* luzonite Ga₀.₇₅Al₀.₂₅As (space group P4̄3m), carbon-on-gallium substitution, an ordered alloy: DD-RSH-CAM (remark: this method missed its lab check on levels) full width at half maximum of the emission band at 300 K for hole capture at charge 0 0.23 eV
* Mg3CdTe4 (space group P-43m), Pt on Cd's site, an ordered alloy: DD-RSH-CAM full width at half maximum of the emission band at 300 K for hole capture at charge -1 0.31 eV
* ordered Mg₀.₂₅Zn₀.₇₅Se (space group P4̄3m), platinum-on-zinc substitution, an ordered alloy: DD-RSH-CAM full width at half maximum of the emission band at 300 K for hole capture at charge -1 0.49 eV